DFT results

Task: estimate the r²SCAN+rVV10 result for the reaction Ta-O + HF → Ta-F + H-O of one molecule with one Ta-O bond in Ta₂O₅ in non-crystalline form (at a single typical bond 1.84 Å long, where the attacked tantalum has 6 Ta–O bonds and the leaving oxygen has 2 O–Ta bonds 145° apart, ahead of the molecule's arrival) (remark: a learned potential made the glass).
Answer: Bader charge of the attacked Ta 2.94 e and Bader charge of the leaving O -1.14 e